Relaxed structures from a DFT study of the ligand transfer F* + Zn(C2H5)2 → C2H5* + ZnF(C2H5), which hands C2H5 to a top La atom (originally bonded to 9 F) on LaF3(0001)

They can include metastable forms and reference structures, such as a clean host or a free molecule. Learned potentials proposed many of the starting structures, and made any amorphous part.

A slab (C4F81H10La27Zn), relaxed in r2SCAN+rVV10 with the first 24 atoms held:
123
Lattice="12.3864 0 0 6.1932 10.727 0 0 0 27.5" pbc="T T F"
F 9.851 0.834 6.003
F 6.738 0.966 6.004
F 1.99 1.778 6.003
F 3.66 4.408 6.004
F 12.938 4.535 6
F 8.18 5.353 6.004
F 9.845 7.982 6
F 6.738 8.114 6.003
F 14.376 8.937 6
F 10.323 3.577 6.57
F 16.513 7.152 6.57
F 10.322 10.725 6.57
F 0 0 7.025
F 6.193 3.575 7.03
F 12.386 7.151 7.018
La 8.314 2.275 7.205
La 4.007 2.389 7.205
La 12.455 2.486 7.204
La 14.505 5.848 7.205
La 10.198 5.968 7.205
La 6.259 6.062 7.205
La 8.312 9.424 7.204
La 16.392 9.543 7.204
La 12.455 9.638 7.205
F 8.259 0.001 8.011
F 2.066 3.574 8.01
F 8.255 7.151 8.011
F 2.276 0.899 8.42
F 5.833 1.157 8.417
F 10.471 1.523 8.414
F 8.469 4.475 8.413
F 12.03 4.733 8.411
F 4.276 5.096 8.413
F 14.657 8.052 8.409
F 5.833 8.306 8.412
F 10.471 8.668 8.409
F 8.11 2.139 9.608
F 12.674 2.38 9.608
F 3.988 2.635 9.614
F 14.307 5.708 9.603
F 6.476 5.954 9.608
F 10.179 6.206 9.604
F 8.109 9.288 9.607
F 12.672 9.536 9.606
F 16.38 9.786 9.604
F 4.13 0.003 10.374
F 10.324 3.575 10.382
F 16.512 7.153 10.374
La 6.186 1.147 10.849
La 2.111 1.217 10.849
La 10.288 1.218 10.838
La 12.384 4.724 10.837
La 4.091 4.795 10.839
La 8.3 4.789 10.836
La 6.184 8.298 10.836
La 10.284 8.371 10.835
La 14.49 8.367 10.832
F 0.006 0 10.898
F 6.192 3.576 10.896
F 12.387 7.152 10.869
F 8.26 0.002 11.288
F 2.064 3.575 11.295
F 8.253 7.156 11.284
F 4.233 2.109 12.081
F 12.115 2.423 12.064
F 8.432 2.609 12.064
F 10.432 5.701 12.058
F 5.903 6.003 12.067
F 14.618 6.188 12.052
F 16.618 9.279 12.056
F 12.099 9.567 12.064
F 8.457 9.776 12.065
F 10.196 0.912 13.269
F 6.545 1.175 13.273
F 1.893 1.448 13.316
F 3.936 4.469 13.26
F 12.711 4.776 13.261
F 8.085 5.076 13.25
F 10.152 8.051 13.252
F 6.516 8.38 13.264
F 14.275 8.615 13.254
F 4.135 7.155 13.646
F 4.165 0.018 13.714
F 10.303 3.586 13.655
La 4.07 2.297 14.507
La 8.371 2.4 14.463
La 12.28 2.49 14.466
La 10.256 5.856 14.464
La 14.567 5.988 14.452
La 6.12 6.06 14.472
La 16.492 9.417 14.463
La 8.387 9.571 14.463
La 12.339 9.604 14.478
F 6.18 3.573 14.643
F 12.377 7.144 14.696
F 0.007 0.014 14.762
F 14.482 10.724 15.036
F 14.42 3.575 15.054
F 8.245 7.166 15.058
F 4.171 5.394 15.646
F 5.741 0.95 15.713
F 10.36 1.816 15.687
F 8.697 4.431 15.659
F 11.805 4.524 15.673
F 14.943 8 15.655
F 5.641 8.087 15.682
F 10.354 8.92 15.653
F 2.644 0.794 15.753
H 3.717 3.321 16.934
H 12.216 8.665 17.006
H 6.27 3.738 17.182
H 13.471 9.913 17.271
Zn 4.836 1.022 17.79
C 4.317 2.913 17.759
C 12.718 9.284 17.758
C 5.537 3.818 17.991
H 5.26 4.874 18.073
H 13.277 8.571 18.373
H 3.629 3.02 18.607
C 11.687 10.086 18.557
H 10.844 9.437 18.816
H 6.063 3.547 18.91
H 12.129 10.377 19.518

A slab (C4F81H10La27Zn), relaxed in r2SCAN+rVV10 with the first 24 atoms held:
123
Lattice="12.3864 0 0 6.1932 10.727 0 0 0 27.5" pbc="T T F"
F 9.851 0.834 6.003
F 6.738 0.966 6.004
F 1.99 1.778 6.003
F 3.66 4.408 6.004
F 12.938 4.535 6
F 8.18 5.353 6.004
F 9.845 7.982 6
F 6.738 8.114 6.003
F 14.376 8.937 6
F 10.323 3.577 6.57
F 16.513 7.152 6.57
F 10.322 10.725 6.57
F 0 0 7.025
F 6.193 3.575 7.03
F 12.386 7.151 7.018
La 8.314 2.275 7.205
La 4.007 2.389 7.205
La 12.455 2.486 7.204
La 14.505 5.848 7.205
La 10.198 5.968 7.205
La 6.259 6.062 7.205
La 8.312 9.424 7.204
La 16.392 9.543 7.204
La 12.455 9.638 7.205
F 8.257 0.001 8.018
F 2.066 3.576 8.016
F 8.257 7.149 8.018
F 2.281 0.905 8.419
F 5.833 1.145 8.422
F 10.464 1.523 8.413
F 8.482 4.478 8.414
F 12.03 4.724 8.407
F 4.266 5.103 8.416
F 14.664 8.057 8.406
F 5.836 8.3 8.408
F 10.463 8.671 8.401
F 8.09 2.154 9.607
F 12.672 2.367 9.605
F 4.01 2.646 9.61
F 14.281 5.735 9.607
F 6.475 5.928 9.602
F 10.215 6.214 9.605
F 8.1 9.299 9.602
F 12.66 9.498 9.608
F 16.394 9.789 9.602
F 4.127 0.008 10.358
F 10.321 3.566 10.367
F 4.13 7.152 10.356
La 10.286 1.214 10.839
La 12.372 4.724 10.837
La 4.096 4.799 10.845
La 8.302 4.779 10.841
La 6.184 8.3 10.831
La 10.289 8.379 10.826
La 14.495 8.354 10.832
F 0.004 0 10.934
La 2.108 1.214 10.851
La 6.178 1.155 10.854
F 6.191 3.578 10.961
F 12.386 7.153 10.974
F 14.451 3.581 11.295
F 8.258 7.15 11.273
F 14.443 10.726 11.283
F 4.196 2.103 12.068
F 12.122 2.446 12.058
F 8.449 2.576 12.062
F 10.386 5.663 12.057
F 5.914 6.042 12.051
F 14.667 6.16 12.058
F 16.591 9.274 12.053
F 12.095 9.631 12.063
F 8.467 9.746 12.054
F 10.221 8.034 13.227
F 6.497 8.407 13.249
F 14.237 8.573 13.244
F 10.23 0.909 13.264
F 6.463 1.273 13.312
F 1.87 1.395 13.308
F 4.069 4.483 13.286
F 12.682 4.835 13.254
F 8.041 4.98 13.266
F 16.51 7.176 13.645
F 10.323 3.579 13.655
F 10.323 10.721 13.696
La 4.11 2.267 14.499
La 8.378 2.433 14.467
La 12.292 2.472 14.46
La 10.295 5.849 14.467
La 14.564 6.005 14.461
La 6.092 6.05 14.455
La 16.486 9.43 14.465
La 8.367 9.549 14.455
La 12.304 9.588 14.462
F 0.006 0.007 14.793
F 6.193 3.575 14.825
F 12.39 7.142 14.775
F 2.075 3.571 14.947
F 8.249 0.012 14.983
F 8.244 7.139 14.978
F 10.351 8.858 15.619
F 10.356 1.797 15.675
F 8.784 4.436 15.681
F 11.856 4.498 15.668
F 4.149 5.485 15.678
F 14.926 8.043 15.656
F 5.662 8.094 15.66
F 2.616 0.785 15.757
F 5.622 0.829 15.759
H 4.41 3.51 16.778
H 1.904 3.173 17.441
Zn 4.176 0.989 17.732
C 4.076 2.949 17.661
H 11.297 9.401 18.042
C 2.712 3.497 18.101
H 2.695 4.592 18.124
H 9.568 9.369 18.198
H 4.832 3.251 18.399
C 10.457 9.937 18.498
H 2.454 3.15 19.105
C 10.598 9.924 20.025
H 10.662 8.907 20.427
H 11.497 10.452 20.352
H 9.751 10.409 20.516

A slab (C4F81H10La27Zn), relaxed in r2SCAN+rVV10 with the first 24 atoms held:
123
Lattice="12.3864 0 0 6.1932 10.727 0 0 0 27.5" pbc="T T F"
F 9.851 0.834 6.003
F 6.738 0.966 6.004
F 1.99 1.778 6.003
F 3.66 4.408 6.004
F 12.938 4.535 6
F 8.18 5.353 6.004
F 9.845 7.982 6
F 6.738 8.114 6.003
F 14.376 8.937 6
F 10.323 3.577 6.57
F 16.513 7.152 6.57
F 10.322 10.725 6.57
F 0 0 7.025
F 6.193 3.575 7.03
F 12.386 7.151 7.018
La 8.314 2.275 7.205
La 4.007 2.389 7.205
La 12.455 2.486 7.204
La 14.505 5.848 7.205
La 10.198 5.968 7.205
La 6.259 6.062 7.205
La 8.312 9.424 7.204
La 16.392 9.543 7.204
La 12.455 9.638 7.205
F 8.257 0 8.024
F 2.066 3.577 8.024
F 8.258 7.151 8.024
F 2.287 0.909 8.407
F 5.836 1.138 8.42
F 10.455 1.526 8.409
F 8.484 4.485 8.413
F 12.03 4.716 8.406
F 4.259 5.102 8.418
F 14.672 8.063 8.4
F 5.84 8.294 8.404
F 10.453 8.675 8.405
F 8.081 2.169 9.608
F 12.66 2.343 9.603
F 4.025 2.641 9.609
F 14.262 5.759 9.603
F 6.472 5.918 9.601
F 10.237 6.219 9.607
F 8.086 9.321 9.607
F 12.652 9.473 9.606
F 16.417 9.791 9.601
F 4.13 7.147 10.343
F 4.131 0.007 10.352
F 10.316 3.573 10.353
La 2.11 1.207 10.838
La 10.285 1.222 10.84
La 12.364 4.728 10.836
La 4.099 4.795 10.848
La 8.296 4.771 10.843
La 6.178 8.301 10.829
La 14.495 8.343 10.824
La 10.293 8.381 10.83
La 6.178 1.161 10.859
F 0.002 0.002 10.987
F 6.19 3.58 10.982
F 12.383 7.153 11.019
F 14.445 3.582 11.267
F 8.26 7.153 11.266
F 14.441 10.718 11.268
F 5.913 6.051 12.049
F 14.689 6.135 12.05
F 16.564 9.25 12.05
F 4.184 2.109 12.072
F 12.105 2.489 12.055
F 8.462 2.567 12.068
F 10.362 5.659 12.061
F 8.496 9.737 12.062
F 12.092 9.654 12.06
F 10.256 0.896 13.245
F 6.495 8.416 13.238
F 14.192 8.491 13.238
F 6.454 1.307 13.302
F 1.856 1.429 13.253
F 4.092 4.48 13.299
F 12.655 4.881 13.263
F 8.017 4.955 13.267
F 10.283 8.049 13.262
F 16.52 7.179 13.642
F 4.124 0.007 13.704
F 10.314 3.563 13.676
La 12.286 9.572 14.447
La 4.077 2.269 14.504
La 8.369 2.419 14.499
La 12.304 2.46 14.459
La 10.308 5.829 14.465
La 6.097 6.046 14.454
La 14.561 6.039 14.451
La 16.507 9.434 14.455
La 8.364 9.555 14.462
F 6.2 10.721 14.766
F 6.183 3.569 14.899
F 12.38 7.141 14.858
F 14.442 10.704 14.894
F 14.448 3.609 14.95
F 8.264 7.141 14.954
F 2.5 0.846 15.662
F 5.664 0.845 15.729
F 10.387 1.747 15.655
F 8.769 4.458 15.68
F 11.834 4.468 15.684
F 4.145 5.521 15.685
F 5.696 8.094 15.654
F 14.947 8.064 15.658
F 10.341 8.935 15.683
H 4.051 3.709 16.869
H 8.481 1.3 17.011
H 3.579 2.071 17.362
Zn 6.098 2.285 17.473
C 4.254 2.906 17.59
C 7.927 1.742 17.847
H 9.055 3.608 17.957
H 7.751 0.868 18.493
C 8.819 2.747 18.584
H 9.769 2.297 18.89
C 3.892 3.459 18.978
H 2.847 3.781 19.032
H 4.511 4.319 19.24
H 8.333 3.124 19.487
H 4.036 2.708 19.758

A slab (C2F80H5La27), relaxed in r2SCAN+rVV10 with the first 24 atoms held:
114
Lattice="12.3864 0 0 6.1932 10.727 0 0 0 27.5" pbc="T T F"
F 9.851 0.834 6.003
F 6.738 0.966 6.004
F 1.99 1.778 6.003
F 3.66 4.408 6.004
F 12.938 4.535 6
F 8.18 5.353 6.004
F 9.845 7.982 6
F 6.738 8.114 6.003
F 14.376 8.937 6
F 10.323 3.577 6.57
F 16.513 7.152 6.57
F 10.322 10.725 6.57
F 0 0 7.025
F 6.193 3.575 7.03
F 12.386 7.151 7.018
La 8.314 2.275 7.205
La 4.007 2.389 7.205
La 12.455 2.486 7.204
La 14.505 5.848 7.205
La 10.198 5.968 7.205
La 6.259 6.062 7.205
La 8.312 9.424 7.204
La 16.392 9.543 7.204
La 12.455 9.638 7.205
F 8.259 0 8.008
F 2.064 3.575 8.005
F 8.257 7.152 8.007
F 2.271 0.896 8.414
F 5.832 1.16 8.416
F 10.476 1.517 8.411
F 8.466 4.472 8.412
F 12.029 4.737 8.41
F 4.281 5.09 8.422
F 14.653 8.049 8.411
F 5.834 8.315 8.41
F 10.474 8.671 8.414
F 8.125 2.125 9.604
F 12.675 2.392 9.609
F 3.965 2.626 9.611
F 14.312 5.701 9.608
F 6.485 5.977 9.604
F 10.172 6.206 9.604
F 8.12 9.287 9.609
F 12.673 9.545 9.608
F 16.368 9.778 9.611
F 4.129 0.005 10.4
F 10.319 3.577 10.381
F 4.127 7.145 10.377
La 6.194 1.149 10.841
La 2.104 1.215 10.842
La 10.279 1.219 10.831
F 6.194 3.58 10.822
La 12.382 4.722 10.836
La 4.086 4.785 10.849
La 8.297 4.795 10.833
La 6.188 8.295 10.835
La 10.282 8.368 10.841
La 14.492 8.363 10.837
F 12.381 0.001 10.865
F 12.388 7.15 10.851
F 14.447 3.578 11.307
F 8.256 7.156 11.282
F 14.454 10.723 11.284
F 4.269 2.162 12.076
F 12.091 2.411 12.064
F 8.405 2.625 12.062
F 10.446 5.707 12.06
F 5.892 5.977 12.061
F 14.628 6.197 12.065
F 16.634 9.244 12.078
F 12.097 9.544 12.067
F 8.42 9.776 12.071
F 8.107 5.107 13.246
F 10.122 0.89 13.252
F 6.564 1.138 13.25
F 1.904 1.513 13.26
F 3.947 4.514 13.322
F 12.712 4.767 13.262
F 10.13 8.051 13.271
F 6.546 8.313 13.256
F 14.287 8.635 13.267
F 4.125 0.011 13.676
F 10.306 3.568 13.664
F 4.132 7.13 13.732
La 4.068 2.283 14.491
La 8.372 2.374 14.463
La 12.302 2.482 14.461
La 10.259 5.841 14.466
La 6.125 6.047 14.468
La 14.56 5.977 14.471
La 16.464 9.425 14.479
La 8.373 9.545 14.474
La 12.31 9.633 14.47
F 12.383 0.006 14.648
F 6.205 3.574 14.573
F 12.372 7.15 14.694
F 14.415 3.594 15.064
F 8.259 7.15 15.1
F 14.452 10.716 15.095
F 2.519 0.845 15.679
F 5.678 0.975 15.662
F 10.386 1.762 15.668
F 8.694 4.404 15.661
F 11.809 4.517 15.679
F 14.919 8.002 15.685
F 5.673 8.146 15.67
F 10.384 8.958 15.683
C 4.223 5.327 16.406
H 5.26 3.418 16.822
H 15.718 5.817 16.843
H 4.997 5.993 16.837
H 3.485 3.331 16.968
C 4.363 3.973 17.124
H 4.44 4.058 18.214

A slab (C4F81H10La27Zn), relaxed in r2SCAN+rVV10 with the first 24 atoms held:
123
Lattice="12.3864 0 0 6.1932 10.727 0 0 0 27.5" pbc="T T F"
F 9.851 0.834 6.003
F 6.738 0.966 6.004
F 1.99 1.778 6.003
F 3.66 4.408 6.004
F 12.938 4.535 6
F 8.18 5.353 6.004
F 9.845 7.982 6
F 6.738 8.114 6.003
F 14.376 8.937 6
F 10.323 3.577 6.57
F 16.513 7.152 6.57
F 10.322 10.725 6.57
F 0 0 7.025
F 6.193 3.575 7.03
F 12.386 7.151 7.018
La 8.314 2.275 7.205
La 4.007 2.389 7.205
La 12.455 2.486 7.204
La 14.505 5.848 7.205
La 10.198 5.968 7.205
La 6.259 6.062 7.205
La 8.312 9.424 7.204
La 16.392 9.543 7.204
La 12.455 9.638 7.205
F 8.259 0.001 8.009
F 2.066 3.573 8.008
F 8.255 7.151 8.009
F 2.274 0.897 8.42
F 5.832 1.158 8.418
F 10.473 1.522 8.414
F 8.468 4.473 8.413
F 12.029 4.735 8.411
F 4.278 5.095 8.414
F 14.655 8.051 8.409
F 5.833 8.308 8.413
F 10.473 8.667 8.409
F 8.115 2.135 9.608
F 12.675 2.385 9.607
F 3.982 2.633 9.614
F 14.311 5.705 9.602
F 6.478 5.959 9.608
F 10.172 6.205 9.605
F 8.114 9.283 9.608
F 12.673 9.542 9.607
F 16.373 9.785 9.604
F 4.13 0.002 10.379
F 10.324 3.575 10.386
F 16.512 7.153 10.378
La 2.111 1.218 10.849
La 10.287 1.217 10.838
La 12.385 4.724 10.837
La 4.09 4.794 10.839
La 8.299 4.789 10.836
La 6.186 8.296 10.836
La 10.283 8.369 10.836
La 14.489 8.368 10.832
F 0.006 0 10.88
La 6.188 1.146 10.85
F 6.192 3.576 10.88
F 12.387 7.152 10.852
F 8.261 0.002 11.292
F 2.064 3.575 11.296
F 8.253 7.155 11.288
F 4.24 2.111 12.081
F 12.115 2.415 12.064
F 8.425 2.611 12.064
F 10.44 5.705 12.06
F 5.903 5.995 12.068
F 14.61 6.192 12.052
F 16.625 9.283 12.057
F 12.1 9.558 12.066
F 8.449 9.779 12.066
F 10.188 0.912 13.27
F 6.549 1.165 13.275
F 1.898 1.457 13.313
F 3.925 4.468 13.258
F 12.717 4.765 13.261
F 8.09 5.083 13.25
F 10.142 8.053 13.254
F 6.519 8.371 13.265
F 14.281 8.623 13.255
F 4.134 7.153 13.645
F 4.164 0.018 13.715
F 10.304 3.586 13.655
La 4.067 2.297 14.506
La 8.372 2.398 14.463
La 12.283 2.491 14.466
La 10.253 5.856 14.465
La 14.567 5.984 14.452
La 6.121 6.06 14.473
La 16.489 9.415 14.462
La 8.386 9.569 14.465
La 12.34 9.606 14.48
F 6.18 3.572 14.632
F 12.376 7.145 14.683
F 12.392 0.013 14.751
F 14.484 10.725 15.045
F 14.421 3.575 15.064
F 8.244 7.165 15.066
F 4.175 5.389 15.644
F 2.634 0.797 15.749
F 5.737 0.955 15.714
F 10.364 1.819 15.687
F 8.693 4.429 15.66
F 11.804 4.531 15.672
F 14.941 7.995 15.655
F 5.639 8.088 15.682
F 10.356 8.921 15.656
H 3.742 3.331 16.941
H 12.206 8.673 17.029
H 6.285 3.774 17.175
H 13.476 9.912 17.255
Zn 4.871 1.047 17.812
C 4.344 2.935 17.77
C 12.73 9.294 17.765
C 5.56 3.848 17.992
H 5.276 4.902 18.078
H 13.299 8.585 18.375
H 3.656 3.047 18.617
C 11.724 10.113 18.579
H 6.097 3.581 18.905
H 10.88 9.476 18.862
H 12.189 10.408 19.527

A slab (C4F81H10La27Zn), relaxed in r2SCAN+rVV10 with the first 24 atoms held:
123
Lattice="12.3864 0 0 6.1932 10.727 0 0 0 27.5" pbc="T T F"
F 9.851 0.834 6.003
F 6.738 0.966 6.004
F 1.99 1.778 6.003
F 3.66 4.408 6.004
F 12.938 4.535 6
F 8.18 5.353 6.004
F 9.845 7.982 6
F 6.738 8.114 6.003
F 14.376 8.937 6
F 10.323 3.577 6.57
F 16.513 7.152 6.57
F 10.322 10.725 6.57
F 0 0 7.025
F 6.193 3.575 7.03
F 12.386 7.151 7.018
La 8.314 2.275 7.205
La 4.007 2.389 7.205
La 12.455 2.486 7.204
La 14.505 5.848 7.205
La 10.198 5.968 7.205
La 6.259 6.062 7.205
La 8.312 9.424 7.204
La 16.392 9.543 7.204
La 12.455 9.638 7.205
F 8.256 0.001 8.024
F 2.067 3.576 8.021
F 8.257 7.149 8.023
F 2.287 0.91 8.417
F 5.835 1.139 8.42
F 10.457 1.526 8.412
F 8.487 4.483 8.412
F 12.031 4.717 8.406
F 4.26 5.105 8.416
F 14.668 8.062 8.403
F 5.838 8.294 8.406
F 10.457 8.673 8.399
F 8.077 2.171 9.607
F 12.666 2.351 9.605
F 4.029 2.647 9.611
F 14.27 5.749 9.605
F 6.469 5.912 9.601
F 10.232 6.216 9.605
F 8.09 9.312 9.602
F 12.652 9.482 9.607
F 16.41 9.791 9.6
F 4.13 7.153 10.349
F 4.127 0.009 10.351
F 10.32 3.566 10.362
La 10.29 1.216 10.841
La 12.369 4.727 10.836
La 4.101 4.802 10.846
La 8.3 4.774 10.84
La 6.181 8.303 10.831
La 10.294 8.381 10.823
La 14.495 8.35 10.829
La 2.108 1.211 10.853
La 6.173 1.159 10.855
F 0.005 0.001 10.969
F 6.19 3.579 11
F 12.387 7.153 11.004
F 8.248 -0.001 11.27
F 14.452 3.582 11.283
F 8.258 7.151 11.263
F 5.917 6.062 12.049
F 16.572 9.271 12.05
F 4.178 2.093 12.071
F 12.127 2.464 12.057
F 8.462 2.561 12.061
F 10.368 5.656 12.057
F 14.684 6.148 12.055
F 8.486 9.738 12.054
F 12.097 9.653 12.062
F 10.257 8.033 13.219
F 6.482 8.442 13.241
F 14.217 8.544 13.238
F 10.265 0.91 13.262
F 6.444 1.301 13.321
F 1.857 1.372 13.311
F 4.101 4.483 13.29
F 8.019 4.944 13.263
F 12.67 4.862 13.251
F 16.511 7.18 13.641
F 10.324 3.582 13.656
F 10.325 10.716 13.706
La 4.116 2.26 14.507
La 8.374 2.448 14.467
La 12.288 2.469 14.461
La 10.306 5.854 14.466
La 6.087 6.043 14.453
La 14.563 6.015 14.457
La 16.496 9.433 14.462
La 8.36 9.555 14.455
La 12.303 9.579 14.459
F 0.005 0.01 14.822
F 12.396 7.14 14.805
F 8.25 0.015 14.948
F 2.077 3.574 14.92
F 6.191 3.575 14.867
F 8.242 7.137 14.938
F 10.342 8.828 15.611
F 10.345 1.802 15.674
F 8.791 4.453 15.679
F 11.861 4.491 15.667
F 4.14 5.508 15.68
F 5.676 8.09 15.652
F 14.932 8.06 15.651
F 2.619 0.78 15.762
F 5.619 0.805 15.777
H 4.369 3.564 16.743
H 1.884 3.154 17.421
C 4.062 2.996 17.629
Zn 4.217 1.043 17.755
H 10.385 9.25 17.886
C 2.684 3.5 18.08
H 15.019 4.594 18.108
H 4.813 3.328 18.36
C 10.497 10.043 18.629
H 11.507 9.926 19.042
H 2.44 3.14 19.082
H 8.441 9.936 19.371
C 9.464 9.865 19.75
H 9.554 8.893 20.246
H 9.565 10.629 20.524
